compound & space group & case & functional & density of electronic states g(E) within roughly 0.4 eV on either side of the Fermi level [states/eV per atom] \\
\hline
vanadium & Pm$\bar{3}$n, cubic & neutral interstitial oxygen atom, supercell of 32 atoms & r2SCAN & 1.089 \\